| compound | symmetry | case | theory | surface energy σ [J m-2] |
|---|---|---|---|---|
| tetragonal NaMg2AlSe4 (100) surface | I-42m, no. 121 | slab thickness = 12.6 Å | PET-MAD-S 1.6 (machine-learned potential) | 0.67 |
| V2Mo5 | C2/m | (001) surface, 13.6 Å film | r²SCAN | 3.45 |
| tetragonal BaAgGa3 (100) surface | I4mm, no. 107 | slab thickness = 4.5 Å | r²SCAN | 0.79 |
| orthorhombic SrLaAu3 (001) surface | Cmcm, no. 63 | slab thickness = 6.9 Å | PET-MAD-S 1.6 (machine-learned potential) | 0.90 |